Calculated properties

Bis(ethylcyclopentadienyl)ruthenium adsorbed on a full inhibitor layer of butyltrihydroxysilane (bound by Si(nBu)(OH)3 + H* → SiC4H11O2* + H2O; 2.8 per nm²), less one molecule per cell, on OH-terminated amorphous SiO2 (4.1 OH nm⁻²) (simulation cell cross-section 1.45 nm²) was studied in HSE06-D3(BJ)//r²SCAN+rVV10 (remark: not checked against measurements; one patch of a glass that a learned potential made; the slab has a lower form), where its molecular adsorption energy (negative if bound) equals -1.11 eV.